DFT results

Q: What does hybrid DFT (HSE06) give for Mo at the Hf position in monoclinic HfO2 (space group P21/c, No. 14) (charge -1, spin 3/2, about C1 symmetry, nucleus: O with 3 Hf at 2.08 to 2.13 Å, 2.69 Å from the atom with the most spin)?
A: The ¹⁷O isotropic hyperfine coupling constant is -11.3 MHz, the axial component of the ¹⁷O hyperfine tensor, (A∥ − A_iso)/2 is -1.83 MHz, the eQV_zz/h at the ¹⁷O nucleus is 1.79 MHz, the asymmetry parameter η is 0.38, the atomic spin population (Voronoi partitioning) is 0.051 electrons and the integrated s spin density inside the atomic PAW sphere is 0.004 electrons.

Q: What does r²SCAN on HSE06 geometries give for Ge on Si's site next to N on O's site in α-quartz SiO2 (space group P3221) (charge 0, spin 1/2, about C1 symmetry, nucleus: O with 2 Si at 1.61 Å, 2.67 Å from the atom with the most spin) (remark: in a test radical the isotropic part was over 25% off the all-electron value)?
A: The ¹⁷O isotropic hyperfine coupling constant is -5.01 MHz and the axial component of the ¹⁷O hyperfine tensor, (A∥ − A_iso)/2 is -7.98 MHz.

Q: What does PBEsol on HSE06 geometries give for an Al vacancy in theta-Al2O3 (charge +1, spin 1, on the Al site with 4 O at a mean 1.77 Å, about C1 symmetry, nucleus: O with 1 O at 1.32 Å and 1 Al at 1.90 Å, 5.46 Å from the atom with the most spin) (remark: the state is in doubt)?
A: The ¹⁷O isotropic hyperfine coupling constant is -8.84 MHz, the axial component of the ¹⁷O hyperfine tensor, (A∥ − A_iso)/2 is -29.3 MHz, the eQV_zz/h at the ¹⁷O nucleus is -13.7 MHz and the atomic spin population (Voronoi partitioning) is 0.339 electrons.